Computed values

Crystal, System, Theory, Remark, B–N distance (attacked atom to leaving atom) [Å], Distance between the attacked B and the Br of the molecule [Å], Distance between the attacking molecule's bromine and the transferring hydrogen [Å], Leaving N–transferred H separation [Å]
amorphous SiBCN network in which 8% of the atoms are hydrogen (simulation cell Si₂₈B₂₄N₅₄C₈H₁₀), "reaction B-N + HBr → B-Br + H-N of one molecule with one B-N bond, at one 1.46 Å bond picked for a low transition state, with the attacked B bonded to 2 N and 1 C, and the leaving N to 1 B and 2 Si at angles of 109° and 114° to the bond, in the product", r2SCAN+rVV10, the glass is a bond-switching model; the molecule falls apart with no barrier; the attacked bond doesn't fully break, 1.63, 2.20, 2.57, 1.03